Compound & Space group & System & Method & Remark & Defect formation energy of the +2 charge state for EF at the valence band edge [eV] & Defect formation energy of the +1 charge state for EF at the valence band edge [eV] & Defect formation energy of the 0 charge state for EF at the valence band edge [eV] & Defect formation energy of the -1 charge state for EF at the valence band edge [eV] & Defect formation energy of the -2 charge state for EF at the valence band edge [eV] & Defect formation energy of the -3 charge state for EF at the valence band edge [eV] \\
\hline
Hf2ON2 & P1 & Fe_Hf, at (0.04, 0.25, 0.78) on Wyckoff site 1a, growth optimized to form this defect & r2SCAN with HSE06 band edges & further charges may be stable & 3.19 & 2.72 & 3.23 & 4.36 & 6.28 & 9.48 \\